A (110)-oriented surface of tetragonal Ti5Te4 (#87) was studied in learned potential, on a structure that it relaxed and DFT didn't, where its adsorption energy of Cl by a learned potential, on a structure that it relaxed and DFT didn't equals -1.44 eV.